Simulation summary

With r²SCAN, we obtain for orthorhombic Zn3BeS2Se2 [Cmm2] (+0.5% biaxial strain in the (001) plane) an a of 7.654 angstrom, a unit cell dimension b of 7.698 angstrom, a length of lattice vector c of 5.368 angstrom, a density ρ of 4.486 g/cm^3, an average nearest-neighbor distance of 2.258 angstrom and a min. Be–1NN distance of 2.161 angstrom. Calculations on cubic PtMgTe [F-43m] with GGA-PBEsol yield an a of 6.330 angstrom, a density ρ of 9.088 g/cm^3 and an average nearest-neighbor distance of 2.741 angstrom.